Simulation summary

When an F atom (bonded to Ti of the surface) of reacted ClF3 (split into ClF2 (on O) and F (on Ti)) on bare, unpassivated (101) surface of the anatase polymorph of TiO2 (surface concentration Γ = 0.86 nm⁻²) is calculated with HSE06 ΔSCF on r²SCAN+rVV10 geometries (remark: its lab check passed, but had no case like this; other products may be lower), the E_B(F 1s) (adsorbate-free surface E_vac = 0, calibrated to one experimental line) is 689.39 eV.